tetragonal Ti₂Co₂Cu [P4/mbm, tetragonal] by PET-OMat-S (machine-learned potential) → elastic stiffness coefficient c44 58.08 GPa, isotropic Poisson ratio (VRH) 0.346, longitudinal acoustic velocity (polycrystalline average) 5.674 km s⁻¹, transverse sound velocity vt of the polycrystalline aggregate 2.751 km s⁻¹, θD^el 388.9 K
hexagonal Y₂Fe₃Si [P6₃/mmc, hexagonal] by r2SCAN (remark: doubtful) → elastic stiffness coefficient c44 54.07 GPa, isotropic Poisson ratio (VRH) 0.259, longitudinal acoustic velocity (polycrystalline average) 5.223 km s⁻¹, transverse sound velocity vt of the polycrystalline aggregate 2.979 km s⁻¹, θD^el 384.4 K
Cd8SeTe7 [R3m] by PET-OMat-S (machine-learned potential) → elastic stiffness coefficient c44 11.43 GPa, isotropic Poisson ratio (VRH) 0.336
tetragonal Pt₄Cu₅ [I4/mmm, tetragonal] by MACE-MPA-0 (machine-learned potential) → elastic stiffness coefficient c44 80.66 GPa, highest Γ-point phonon frequency of the simulation cell 189.0 cm⁻¹, isotropic Poisson ratio (VRH) 0.362, longitudinal acoustic velocity (polycrystalline average) 4.084 km s⁻¹, transverse sound velocity vt of the polycrystalline aggregate 1.897 km s⁻¹, θD^el 265.4 K
rhombohedral potassium azide [R-3m, rhombohedral] by optB88-vdW → elastic stiffness coefficient c44 -1.84 GPa
tetragonal CaY₂GaO [P4/mmm, tetragonal] by SevenNet-0 (machine-learned potential) → elastic stiffness coefficient c44 28.08 GPa, isotropic Poisson ratio (VRH) 0.301, longitudinal acoustic velocity (polycrystalline average) 5.252 km s⁻¹, transverse sound velocity vt of the polycrystalline aggregate 2.800 km s⁻¹, θD^el 338.8 K
tetragonal CoPt₄ [I4/m, tetragonal] by PET-OMat-S (machine-learned potential) → elastic stiffness coefficient c44 91.81 GPa, isotropic Poisson ratio (VRH) 0.354, longitudinal acoustic velocity (polycrystalline average) 4.069 km s⁻¹, transverse sound velocity vt of the polycrystalline aggregate 1.933 km s⁻¹, θD^el 263.4 K
cubic SrCaSi [F-43m, cubic] by PBEsol → elastic stiffness coefficient c44 15.06 GPa, isotropic Poisson ratio (VRH) 0.256, longitudinal acoustic velocity (polycrystalline average) 4.830 km s⁻¹, transverse sound velocity vt of the polycrystalline aggregate 2.768 km s⁻¹, θD^el 286.2 K
tetragonal KRb₄AuO₂Te [P4/mmm, tetragonal] by MACE-MPA-0 (machine-learned potential) → elastic stiffness coefficient c44 8.44 GPa, highest Γ-point phonon frequency of the simulation cell 516.1 cm⁻¹, K₅AuO₂Te–Rb₅AuO₂Te mixing energy (P4/mmm endmembers as reference) 5.530 meV atom⁻¹, isotropic Poisson ratio (VRH) 0.294, longitudinal acoustic velocity (polycrystalline average) 3.018 km s⁻¹, transverse sound velocity vt of the polycrystalline aggregate 1.630 km s⁻¹
Sn6SiO8 [F-43m] by PBEsol → elastic stiffness coefficient c44 28.10 GPa, isotropic Poisson ratio (VRH) 0.286
trigonal ScCuSe₂ [P3m1, trigonal] by PBEsol → elastic stiffness coefficient c44 25.64 GPa, isotropic Poisson ratio (VRH) 0.327, longitudinal acoustic velocity (polycrystalline average) 4.729 km s⁻¹, transverse sound velocity vt of the polycrystalline aggregate 2.398 km s⁻¹, θD^el 293.7 K
tetragonal FePdP [P4/nmm, tetragonal] by SevenNet-l3i5 (machine-learned potential) → elastic stiffness coefficient c44 54.77 GPa, isotropic Poisson ratio (VRH) 0.382, longitudinal acoustic velocity (polycrystalline average) 5.909 km s⁻¹, transverse sound velocity vt of the polycrystalline aggregate 2.580 km s⁻¹, θD^el 373.9 K